When a substitutional Se atom next to a substitutional Te atom in Si (elemental silicon) (charge +1, spin 1/2, about C3v symmetry, nucleus: Se with 3 Si at 2.41 to 2.42 Å, part of the defect, 2.41 Å from the atom with the most spin) is calculated with PBEsol on HSE06 geometries (remark: probably depends on the cell's size; sensitive to the k-mesh; the isotropic part lacks core polarization; in a test radical the isotropic part was over 25% off the all-electron value), the isotropic part of the ⁷⁷Se hyperfine interaction is 590 MHz and the anisotropic ⁷⁷Se hyperfine coupling constant b (A∥ = a + 2b) is 10.9 MHz.